Simulation summary

## SnNbY (P4/nmm, #129), neutral Sn vacancy (V(Sn)), 24-atom supercell, referenced to the pure elements
LDA results
remark: doubtful: it includes the strain energy of another functional's geometry
formation energy E_f: 4.05 eV

## Ti12Zr6O (R-3m, #166), neutral interstitial H (H(i)), 38-atom supercell, referenced to the pure elements
optB88-vdW results
remark: doubtful: it includes the strain energy of another functional's geometry
formation energy E_f: -0.46 eV

## SrGa2Se2Te2 (Cccm), neutral Sr-on-Te antisite, 28-atom cell, from the pure elements
GGA-PBEsol results
formation energy E_f: 0.64 eV

## GaPd14Mn (P4/mmm, #123), neutral Mn on the Pd site (Mn(Pd)) (site 3 of 5), 32-atom supercell, referenced to the pure elements
r2SCAN+rVV10 results
remark: doubtful: it includes the strain energy of another functional's geometry
formation energy E_f: -1.31 eV

## SnAlTi2 (P4/mmm, #123), neutral Al self-interstitial (Al(i)), 32-atom supercell, referenced to the pure elements
PET-OMat-S (machine-learned potential) results
formation energy E_f: 3.07 eV

## In7NP3As3 (Imm2, #44), neutral In vacancy (V(In)) (site 6 of 7), 28-atom supercell, referenced to the pure elements
r²SCAN results
remark: doubtful: the cell isn't fully relaxed
formation energy E_f: 4.11 eV

## Rh6IrSc (Fm-3m, #225), neutral Ir on the Rh site (Ir(Rh)), 32-atom supercell, referenced to the pure elements
PET-OMAD-S (machine-learned potential) results
formation energy E_f: -0.02 eV

## In3Pd12Sb (P4/mmm, #123), neutral In vacancy (V(In)) (site 2 of 2), 32-atom supercell, referenced to the pure elements
OFR2 results
remark: doubtful: it includes the strain energy of another functional's geometry
formation energy E_f: 3.59 eV

## MgCa4Se5 (R-3m, #166), neutral Se vacancy (V(Se)) (site 2 of 3), 40-atom supercell, referenced to the pure elements
HSE06 results
formation energy E_f: 4.88 eV

## LaZn3N3 (P63/mmc), neutral N vacancy (3-fold site), 42-atom cell, from the pure elements
r²SCAN results
formation energy E_f: 2.85 eV

## Al2InPSb2 (P3m1, #156), neutral Al on the P site (Al(P)), 54-atom supercell, referenced to the pure elements
GGA-PBEsol results
formation energy E_f: 1.85 eV

## ordered Sc0.5In0.5N (P1, #1), neutral Sc self-interstitial (Sc(i)), 24-atom supercell, referenced to the pure elements
GGA-PBEsol results
remark: doubtful: it relaxed to a cell whose proportions differ from the given one's by over 8%
formation energy E_f: 1.56 eV

## ordered AlP0.5As0.5 (P3m1, #156), neutral As self-interstitial (As(i)), 64-atom supercell, referenced to the pure elements
HSE06 results
remark: doubtful: it includes the strain energy of another functional's geometry
formation energy E_f: 3.72 eV

## Ga2Se3 (I41md), neutral Se vacancy (3-fold site), 40-atom cell, Ga-rich
SevenNet-l3i5 (machine-learned potential) results
formation energy E_f: 0.83 eV

## MgSc3Pd12 (P4/mmm), neutral Pd vacancy (site 4 of 5), 32-atom cell, from the pure elements
r²SCAN results
formation energy E_f: 1.65 eV

## Al4RhYGe2 (R-3m, #166), neutral Ge vacancy (V(Ge)), 32-atom supercell, referenced to the pure elements
r2SCAN+SOC results
formation energy E_f: 2.35 eV

## Al2Ru3Ti (P4/mmm, #123), neutral Al on the Ru site (Al(Ru)) (next to 8 Al), 24-atom supercell, referenced to the pure elements
r²SCAN results
formation energy E_f: 0.06 eV

## Sn2Ti2ZrS10 (P3m1, #156), neutral interstitial Li (Li(i)), 45-atom supercell, referenced to the pure elements
LDA results
remark: doubtful: it includes the strain energy of another functional's geometry
formation energy E_f: -2.11 eV

## CoGeTe (Pbca, #61), neutral Ge vacancy (V(Ge)), 24-atom supercell, referenced to the pure elements
GGA-PBEsol results
formation energy E_f: 2.78 eV

## SnPtTe (Pca2_1, #29), neutral Sn vacancy (V(Sn)), 24-atom supercell, referenced to the pure elements
LDA results
remark: doubtful: it includes the strain energy of another functional's geometry
formation energy E_f: 3.71 eV

## BiK3As6Se12 (P-3, #147), neutral K self-interstitial (K(i)), 44-atom supercell, referenced to the pure elements
SevenNet-l3i5 (machine-learned potential) results
formation energy E_f: -1.19 eV

## PdPt6Mg (Fm-3m, #225), neutral interstitial H (H(i)), 32-atom supercell, referenced to the pure elements
r2SCAN+SOC results
formation energy E_f: 0.52 eV

## Ga4InP2Sb3 (R3m, #160), neutral P self-interstitial (P(i)), 30-atom supercell, referenced to the pure elements
HSE06 results
remark: doubtful: it includes the strain energy of another functional's geometry
formation energy E_f: 3.18 eV

## PtFeZr2Sb2 (I-42d, #122), neutral Fe self-interstitial (Fe(i)), 24-atom supercell, referenced to the pure elements
r²SCAN results
remark: doubtful
formation energy E_f: 1.99 eV